{"formula": "Ni2AuCuIn2", "sg": "P-6m2", "xc": "r2SCAN", "formation energy [eV/atom]": 0.06}
{"formula": "Ba2Ag3Se2Te2", "sg": "I4/mmm", "xc": "HSE06", "N(E) within ~0.2 eV of EF [states/eV per atom]": 0.099}
{"formula": "Zr3Au2", "sg": "I4/mmm", "xc": "PBEsol", "minimum optical phonon frequency ω_min at the Γ point (imaginary modes negative) [1/cm]": 85.13}
{"formula": "SnSi8C", "sg": "R3m", "case": "-2.4% uniaxial deformation along [11-20]", "xc": "PBEsol", "theoretical band gap [eV]": 0.00}
{"formula": "Ga2Al2As3Sb", "sg": "P3m1", "xc": "PBEsol", "mean atomic volume [Å3/atom]": 24.2}
{"formula": "Y4H11F", "sg": "Cm", "xc": "LDA", "remark": "doubtful: it includes the strain energy of another functional's geometry", "formation energy [eV/atom]": -1.08}
{"formula": "TaAu2Pd", "sg": "Pmmn", "xc": "PET-OMat-S (machine-learned potential)", "remark": "without LO-TO splitting", "highest optical phonon frequency at Γ [1/cm]": 188}
{"formula": "MnCoPt2Ni2", "sg": "P2/m", "xc": "PBEsol", "remark": "doubtful", "degree of spin polarisation around EF [%]": -2.32}
{"formula": "IrCo2PtAl4", "sg": "R-3m", "xc": "r2SCAN", "total magnetic moment per atom [μB/atom]": 0.24}
{"formula": "Ba2Li2STeF2", "sg": "P4mm", "xc": "r²SCAN+rVV10", "lattice parameter a [Å]": 4.322, "c-axis length [Å]": 9.393, "volumetric mass density [g cm⁻³]": 4.600, "mean nearest-neighbour distance [Å]": 2.608}
{"formula": "ordered Mg0.5Zn1.5SnO3", "sg": "P4mm", "xc": "LDA", "formation energy [eV/atom]": -1.65}
{"formula": "Ta4MoSSe9", "sg": "R3m", "xc": "rev-vdW-DF2", "remark": "doubtful: it includes the strain energy of another functional's geometry", "formation energy [eV/atom]": -0.83}
{"formula": "PdPt5", "sg": "C2/m", "xc": "PBEsol", "mean atomic volume [Å3/atom]": 14.9}
{"formula": "PbTa7O9", "sg": "P4/mmm", "xc": "HSE06", "minimum optical phonon frequency ω_min at the Γ point (imaginary modes negative) [1/cm]": -78.80}
{"formula": "ordered Mg0.5Cd0.25Zn0.25Te", "sg": "Pm", "xc": "SevenNet-l3i5 (machine-learned potential)", "compression modulus [GPa]": 35}
{"formula": "SnSi4C", "sg": "Imm2", "xc": "LDA", "theoretical band gap [eV]": 0.00}
{"formula": "Ir7Ni", "sg": "Fm-3m", "xc": "PBEsol", "formation energy [eV/atom]": 0.04}
{"formula": "Ta2Ru4CoNi", "sg": "P4/mmm", "case": "-3% strain along [001], no Poisson relaxation", "xc": "PBEsol", "N(E) within ~0.2 eV of EF [states/eV per atom]": 1.001, "uniaxial stress (tension positive) [GPa]": -12.41}
{"formula": "LaNiSnGe2", "sg": "I4mm", "xc": "WC", "remark": "doubtful: it includes the strain energy of another functional's geometry", "formation energy [eV/atom]": -0.61}
{"formula": "Y3InAlN5", "sg": "R3m", "xc": "LDA", "hole effective mass (harmonic mean over directions) [m₀]": 0.635}
{"formula": "PbMgS2", "sg": "P3m1", "case": "at 2 GPa", "xc": "PET-MAD-S 1.6 (machine-learned potential)", "mean atomic volume [Å3/atom]": 27.0}
{"formula": "SnPt3S8", "sg": "C2/m", "xc": "GFN1-xTB (tight binding)", "hole effective mass (harmonic mean over directions) [m₀]": 0.995}
{"formula": "CaSF", "sg": "C2/m", "xc": "AM05", "remark": "without LO-TO splitting", "highest optical phonon frequency at Γ [1/cm]": 527}
{"formula": "Np2Te5", "sg": "P4_2/nmc", "case": "+1.5% uniaxial deformation along [110]", "xc": "PBEsol", "mean atomic volume [Å3/atom]": 27.7}
{"formula": "Sc3AlIn2F14", "sg": "Imm2", "xc": "PBEsol", "theoretical band gap [eV]": 3.30}
{"formula": "Sc2OsAu", "sg": "P4/mmm", "xc": "PBEsol", "elastic-constant Debye temperature TD [K]": 286.9}
{"formula": "Mo2Cr3Fe", "sg": "R-3m", "case": "cell parameters taken from Nb2Cr3Fe", "xc": "r2SCAN", "theoretical band gap [eV]": 0.00}
{"formula": "BeHg2ZnTe4", "sg": "P-4m2", "xc": "MGGAC", "hole effective mass (harmonic mean over directions) [m₀]": 0.254}
{"formula": "Ti6CoS2", "sg": "P-62m", "xc": "SevenNet-l3i5 (machine-learned potential)", "formation energy [eV/atom]": -0.81}
{"formula": "IrPt4Ni3", "sg": "I4/mmm", "xc": "BEEF-vdW", "mean atomic volume [Å3/atom]": 14.0}
{"formula": "Sr2Hg2As3", "sg": "C2/m", "xc": "r2SCAN", "formation energy [eV/atom]": -0.77}
{"formula": "GeBi2Te4", "sg": "R-3m", "case": "-1% (10-10) biaxial strain", "xc": "TASK", "me* [m₀]": 0.17}